Computed values

r²SCAN+rVV10 run on As1 Ba2 Bi1 Ga1 (P21/m, No. 11) finished: ΔEf = -1.0 eV atom⁻¹
r2SCAN run on Ag1 O3 P1 (Pnma, No. 62) finished: ΔEf = -1.6 eV atom⁻¹
r2SCAN run on Ba1 Ni2 Si2 (Cmcm, No. 63) finished: ΔEf = -0.6 eV atom⁻¹
r2SCAN run on Li1 Na1 O1 (P4/nmm, No. 129) finished: ΔEf = -1.7 eV atom⁻¹
r²SCAN+U run on Ni3B7O13Cl (F-43c) finished: ΔEf = -2.3 eV atom⁻¹
r2SCAN run on Mg3 Pd1 Rh1 (Cmcm, No. 63) finished: ΔEf = -0.5 eV atom⁻¹
r²SCAN+rVV10 run on Se4 Te1 Ti1 (P2/m, No. 10) finished: ΔEf = -0.6 eV atom⁻¹
r2SCAN run on Ga1 Mn1 Ni1 Zn1 (F-43m, No. 216) finished: ΔEf = -0.2 eV atom⁻¹